Calculated properties

formula, case, functional, remark, initial-state Ga 1s core-level binding energy shift relative to the Ga average in the defect-free film [eV], "ΔEB(Ga 1s, initial state) with respect to the same site in the defect-free cell [eV]"
amorphous gallium-zinc oxide (5:1 Ga:Zn), "Ga atom (bonded to 4 O; to 5 O without the defect; 2.33 Å from the defect) at an O vacancy (charge +2; the missing O was bonded to 3 Ga; nearest metals Ga at 2.2 Å, Ga at 2.3 Å, Ga at 2.4 Å, Ga at 2.9 Å and Ga at 3.3 Å)", r²SCAN, "not checked against measurements; a learned potential made the glass; without the cell's charged background, about 0.2 eV higher per unit of positive charge; with the core hole its sign may differ", 0.58, 0.65
amorphous Ga2O3, "Ga atom (neighbours O at 1.88, 1.94, 1.96 and 2.11 Å; H at 1.59 Å; nearest metal Ga at 2.88 Å; 1.59 Å from the defect) at an O vacancy holding one H (charge -1; as H on metal; the missing O was bonded to 3 Ga; nearest metals Ga at 1.5 Å, Ga at 1.7 Å, Ga at 2.0 Å, Ga at 3.1 Å and Ga at 3.3 Å)", r²SCAN, "not checked against measurements; a learned potential made the glass; metals trap two of the electrons; without the cell's charged background, about 0.2 eV higher per unit of positive charge; with the core hole its sign may differ", -0.08, -0.20
amorphous indium-gallium oxide (1:1 In:Ga), "Ga atom (bonded to 4 O; 2.87 Å from the defect) at interstitial H (charge +1; as a hydroxyl; nearest metals In at 2.5 Å, Ga at 2.7 Å, In at 2.7 Å, In at 2.8 Å and Ga at 2.9 Å)", r²SCAN, "not checked against measurements; a learned potential made the glass; without the cell's charged background, about 0.2 eV higher per unit of positive charge; with the core hole its sign may differ", -0.42, -0.02
amorphous In-Ga oxide (In:Ga = 1:5), "Ga atom (bonded to 5 O; 2.99 Å from the defect) at an O vacancy with two H 4.2 and 7.2 Å away (charge +2; as one H on metal and a hydroxyl; the missing O was bonded to 3 Ga; the metals nearest to the vacant site are Ga at 1.9 Å, Ga at 2.2 Å, Ga at 2.3 Å, Ga at 3.0 Å and Ga at 3.0 Å)", r²SCAN, "not checked against measurements; a learned potential made the glass; without the cell's charged background, about 0.2 eV higher per unit of positive charge; with the core hole its sign may differ", -0.52, 0.20
amorphous Ga-Zn oxide (Ga:Zn = 2:1), "Ga atom (bonded to 4 O; 3.46 Å from the defect) at interstitial H (charge +1; as a hydroxyl; nearest metals Ga at 2.4 Å, Ga at 2.5 Å, Zn at 2.5 Å, Ga at 2.6 Å and Ga at 3.4 Å)", r²SCAN, "not checked against measurements; a learned potential made the glass; includes a lasting rearrangement of the glass; without the cell's charged background, about 0.2 eV higher per unit of positive charge; with the core hole its sign may differ", -0.08, 0.23
low-density amorphous InGaZnO4 (4.75 g/cm³), "Ga atom (with a share of the trapped electrons; neighbours O at 1.85, 1.97, 2.06 and 2.27 Å; nearest metal Zn at 2.74 Å; 1.43 Å from the defect) at an O vacancy (charge 0; the missing O was bonded to 2 In and 1 Ga; nearest metals Ga at 1.4 Å, In at 2.0 Å, In at 2.0 Å, Ga at 3.1 Å and Zn at 3.1 Å)", r²SCAN, not checked against measurements; a learned potential made the glass; with the core hole its sign may differ, 0.03, 0.06
amorphous gallium-zinc oxide (1:1 Ga:Zn), "Ga atom (bonded to 4 O; 3.26 Å from the defect) at an O vacancy (charge 0; the missing O was bonded to 1 Ga and 2 Zn; nearest metals Ga at 1.4 Å, Zn at 1.5 Å, Zn at 1.8 Å, Ga at 3.3 Å and Ga at 3.4 Å)", r²SCAN, not checked against measurements; a learned potential made the glass; with the core hole its sign may differ, 0.00, -0.06
amorphous oxide with a metal composition of In:Ga:Zn = 1:4:1, "Ga atom (bonded to 5 O; 3.86 Å from the defect) at an O vacancy holding one H (charge +1; as H on metal; the missing O was bonded to 1 In and 3 Ga; nearest metals Ga at 1.9 Å, Ga at 2.1 Å, Ga at 2.5 Å, In at 2.5 Å and Ga at 3.2 Å)", r²SCAN, "not checked against measurements; a learned potential made the glass; without the cell's charged background, about 0.2 eV higher per unit of positive charge; with the core hole its sign may differ", -0.02, 0.09
amorphous oxide with a metal composition of In:Ga:Zn = 1:2:1, "Ga atom (bonded to 4 O; 3.61 Å from the defect) at an O vacancy holding two H (charge +2; as one H on metal and a hydroxyl; the missing O was bonded to 1 In, 1 Ga and 1 Zn; nearest metals Zn at 1.9 Å, Ga at 2.1 Å, In at 2.9 Å, Ga at 3.3 Å and Ga at 3.3 Å)", r²SCAN, "not checked against measurements; a learned potential made the glass; without the cell's charged background, about 0.2 eV higher per unit of positive charge; with the core hole its sign may differ", -0.01, 0.06
amorphous oxide with a metal composition of In:Ga:Zn = 3:2:1, "Ga atom (bonded to 4 O; to 5 O without the defect; 3.70 Å from the defect) at an O vacancy (charge +2; the missing O was bonded to 3 In; nearest metals In at 2.0 Å, In at 2.3 Å, In at 2.4 Å, Ga at 3.1 Å and Ga at 3.4 Å)", r²SCAN, "not checked against measurements; a learned potential made the glass; without the cell's charged background, about 0.2 eV higher per unit of positive charge; with the core hole its sign may differ", -0.38, -0.35